Computed values

| Crystal | Space group | Case | Functional | Remark | Result |
|---|---|---|---|---|---|
| a free-standing (100) film of 6 cation layers cut from polar orthorhombic (Pca21) ZrO2 | - | polar axis c, with 2 × (O added as a peroxide) on each face per 26 Å² cell | r²SCAN on r²SCAN+rVV10 geometries | not checked against measurements; the bare film is only metastable | reaction energy per O added to the bare film as a peroxide from O₂ (negative if favourable) 0.407 eV |
| prereaction complex for gas-phase formation of TiH₂F₂ and HF from TiHF₃ and H₂ by protonolysis | - | singlet state | ωB97X-D3(BJ) | - | distance between the Ti and F atoms whose bond is broken in the reaction 1.75 Å; Mayer bond order (MBO) of the Ti–F bond cleaved during the reaction 0.97; H···H separation for the bond broken by the reaction 0.76 Å; Mayer BO for the H-H bond that undergoes cleavage 0.96; Ti–H separation for the bond created by the reaction 2.94 Å; Mayer bond order (MBO) of the Ti–H bond created during the reaction 0.04 |
| RuSi | Pm3̄m | vacancy-assisted Sb migration, starting from Sb_Ru + V_Ru, lowest-energy pair with Sb moved to the Si site | PBEsol on r²SCAN geometries | not checked against measurements; may not be converged with the cell's size; the host rearranges differently round the pair and the lone vacancy | impurity–vacancy binding energy (positive if attractive) 0.63 eV |
| surface decomposition of CH₂C(CH₂)NH* to CH₂C(CH₂)N* + H* on the Al termination of NiAl(100) | - | - | harmonic transition-state theory on rev-vdW-DF2 | this method missed its lab check on barriers | log10(k_f/s⁻¹) at 200 °C 1.8; log10(k_f/s⁻¹) at 300 °C 3.8; log10(k_f/s⁻¹) at 400 °C 5.2; log10 of the reverse rate constant in s⁻¹ at 300 °C, per site at unit coverages -3.1 |
| GB diffusion of Hf in the Σ5 (210)[001] symmetric tilt GB of fcc Rh | - | - | RPBE | the same calculation in r2SCAN missed its lab check | sum of migration energy along [12̄0] and any defect formation energy 2.32 eV |
| ZrSiO4 | I41/amd | N on O's site next to a vacancy of O, charge 0, spin 1/2, about Cs symmetry, nucleus: Zr with 6 O at 2.07 to 2.27 Å and 1 N at 2.12 Å, 3.06 Å from the atom with the most spin | HSE06 hybrid DFT | this charge is never the stable one | ⁹¹Zr quadrupole coupling constant C_Q -42.6 MHz; asymmetry parameter η 0.82; local spin population from Voronoi analysis 0.047 electrons; N_s↑ − N_s↓ in the atom's PAW sphere 0.001 electrons; PAW-sphere p spin population of the atom 0.001 electrons; d-projected spin magnetization within the atom's PAW sphere 0.019 electrons |
| α-quartz SiO₂ | P3₂21 | pair made of a S-on-O substitution and the Na interstitial, charge 0, spin 1/2, about C1 symmetry, nucleus: Si with 3 O at 1.69 to 1.73 Å and 1 S at 2.24 Å, with the most spin | HSE06 hybrid DFT | the isotropic part lacks core polarization | ²⁹Si isotropic hyperfine coupling constant -1335 MHz; silicon-29 dipolar hyperfine coupling constant (A∥ − A_iso)/2 -44.1 MHz |
| the reaction Al(Me-amd)Cl2* → AlCl2* + Me-amd* on Al/Cu-terminated η2-CuAl(001) (axes b < c < a) | - | Me-amd: N,N'-dimethylacetamidinate | optB88-vdW//rev-vdW-DF2 | the same calculation in rev-vdW-DF2 missed its lab check | E_TS − E_IS, with the adsorbed reactant as initial state 0.20 eV; transition-state energy referenced to the vapour-phase reactant -1.99 eV |